Crystal; Symmetry; System; measured; Theory; Calculated band gap [eV]
orthorhombic Na₂FeSnS₄; Fmm2, #42; constrained to the Ag₂FeSnS₄ lattice; unstrained NaSn0.5Fe0.5S2 (alloy, trigonal, R-3m): band gap 1.5 eV (powder); rSCAN; 0.63